Simulation summary

At the Boltzmann equation in r²SCAN+U level, MnF4 (space group No. 33) (temperature: 300) shows a ratio of κ_ph along the most conductive direction to that along the least conductive (300 K, Boltzmann equation, r²SCAN+U) of 1.38, a mean fractional linewidth ⟨Γ/ω⟩ at T = 300 K from the r2SCAN+U phonon Boltzmann equation of 4.7 % and a wave-like tunneling fraction of the lattice thermal conductivity at 300 K from the Boltzmann transport equation with r2SCAN+U of 56 %.